Computed values

Task: estimate the DFT (PBEsol) result for the band of the rock of CH3 bonded to C (mixed with the Hf-O stretch of O bonded to C and Hf; the 3rd highest in wavenumber of 3 such; one mode per cell) at the reacting site after the step O-HfCl3* + iPrOH → O-HfCl2(OiPr)* + HCl (earlier: HfCl4 binds at O-H and loses Cl as HCl) on α-cristobalite SiO2(101) with 4.9 single silanols per nm² (1.6 nm² cell) (remark: not checked against measurements; another conformer than in r2SCAN+rVV10; the product may have lower forms).
Answer: IIR per cell (E ⊥ surface) 6.7 km/mol

Q: What does r²SCAN+rVV10 give for the band of the bend of CH bonded to two C (mixed with the C-C stretch of CH bonded to two C; the highest in wavenumber of 7 such; one mode per cell) at the reacting site after the step Si-H* + CoCp2 → Si-C5H5* + CoH(C5H5) on Si(100)-(2×1), with one H on each dimer atom (1.2 nm² cell) (remark: not checked against measurements; the product may have lower forms)?
A: The IIR per cell (E ⊥ surface) is 0.1 km/mol.